DFT results

According to rigid-ion Morse (force field), monoclinic zirconium dioxide(001) (5.2 Å film) has a surface energy of 2.24 J/m². In experiments on ZrO2 (monoclinic, P21/c), the mean surface energy is 1.9 J/m² (surface enthalpy, derived from calorimetric data).